Simulation summary

We ran PBEsol+DMFT on Fe3ZnC (Pm-3m) and found that its largest screened d-shell local moment in the paramagnetic phase is 1.218 Bohr magnetons, its largest unscreened (instantaneous) d-shell local moment is 2.048 Bohr magnetons and its QP mass enhancement is 3.277.
When P-Ti3AlC is calculated with PBEsol+DMFT, the largest screened d-shell local moment in the paramagnetic phase is 0.124 Bohr magnetons, the largest unscreened (instantaneous) d-shell local moment is 1.601 Bohr magnetons and the QP mass enhancement is 1.184.
When VMo2CrO6 (R3, #146) (P = 2 GPa) is calculated with PBEsol+DMFT, the largest screened d-shell local moment in the paramagnetic phase is 0.413 Bohr magnetons, the largest unscreened (instantaneous) d-shell local moment is 1.852 Bohr magnetons and the QP mass enhancement is 1.463.
When NbRuRhCu (Pmmm) is calculated with PBEsol+DMFT, the largest screened d-shell local moment in the paramagnetic phase is 0.191 Bohr magnetons, the largest unscreened (instantaneous) d-shell local moment is 1.704 Bohr magnetons and the QP mass enhancement is 1.183.
When MgNb2Ru3 (P4/mmm) is calculated with PBEsol+DMFT, the largest screened d-shell local moment in the paramagnetic phase is 0.094 Bohr magnetons, the largest unscreened (instantaneous) d-shell local moment is 1.700 Bohr magnetons and the QP mass enhancement is 1.146.
We ran PBEsol+DMFT on ScNbSn (P4/nmm, #129) and found that its largest screened d-shell local moment in the paramagnetic phase is 0.115 Bohr magnetons, its largest unscreened (instantaneous) d-shell local moment is 1.740 Bohr magnetons and its QP mass enhancement is 1.047.
When MgNi3S4 (P-43m) is calculated with PBEsol+DMFT, the largest screened d-shell local moment in the paramagnetic phase is 0.202 Bohr magnetons, the largest unscreened (instantaneous) d-shell local moment is 1.108 Bohr magnetons and the QP mass enhancement is 1.503.
We ran PBEsol+DMFT on FeN4 (P-1, #2) (-3% equibiaxial strain in (001)) and found that its largest screened d-shell local moment in the paramagnetic phase is 0.210 Bohr magnetons, its largest unscreened (instantaneous) d-shell local moment is 1.325 Bohr magnetons and its QP mass enhancement is 1.371.
When YCo4Ga (F-43m, #216) is calculated with PBEsol+DMFT, the largest screened d-shell local moment in the paramagnetic phase is 0.649 Bohr magnetons, the largest unscreened (instantaneous) d-shell local moment is 1.552 Bohr magnetons and the QP mass enhancement is 2.093.
When RhTaO4 (I4_1md, #109) is calculated with PBEsol+DMFT, the largest screened d-shell local moment in the paramagnetic phase is 0.046 Bohr magnetons.
We ran PBEsol+DMFT on MnPtF6 (R-3, #148) (+3% uniaxial strain parallel to [11-20]) and found that its largest screened d-shell local moment in the paramagnetic phase is 4.879 Bohr magnetons and its largest unscreened (instantaneous) d-shell local moment is 4.892 Bohr magnetons.
We ran PBEsol+DMFT on BaCaFe (P2_1/m, #11) and found that its largest screened d-shell local moment in the paramagnetic phase is 2.214 Bohr magnetons and its largest unscreened (instantaneous) d-shell local moment is 2.486 Bohr magnetons.
When ZrRhSb (F-43m) is calculated with PBEsol+DMFT, the largest screened d-shell local moment in the paramagnetic phase is 0.043 Bohr magnetons and the largest unscreened (instantaneous) d-shell local moment is 1.170 Bohr magnetons.
When ScPdSi (P-62m, #189) is calculated with PBEsol+DMFT, the largest screened d-shell local moment in the paramagnetic phase is 0.020 Bohr magnetons, the largest unscreened (instantaneous) d-shell local moment is 0.778 Bohr magnetons and the QP mass enhancement is 1.012.
We ran PBEsol+DMFT on MoAs (P-6m2, #187) (-1% uniaxial strain parallel to [0001]) and found that its largest screened d-shell local moment in the paramagnetic phase is 0.053 Bohr magnetons, its largest unscreened (instantaneous) d-shell local moment is 1.746 Bohr magnetons and its QP mass enhancement is 1.114.
When ZnCrP2O7 (P1, #1) is calculated with PBEsol+DMFT, the largest screened d-shell local moment in the paramagnetic phase is 3.914 Bohr magnetons and the largest unscreened (instantaneous) d-shell local moment is 3.957 Bohr magnetons.